First-principles data

Task: estimate the DFT-LDA result for Ca/Si co-doped zinc-blende AlN (25% Ca and 25% Si, as fractions of cation sites) (stress-free, one quasi-random Al24Ca12Si12N48 cell) (remark: not checked against measurements).
Answer: lattice parameter a 4.487 Å